DFT results

formula  symmetry  functional  remark  energy of mixing from BaCaAg2Te2F2 and BaCaAg2S2F2 in the P4mm structure [meV/atom]
BaCaAg2TeSF2  Imm2  SevenNet-l3i5 (machine-learned potential)  doubtful: the cell and its end members may not have kept one structure  13.26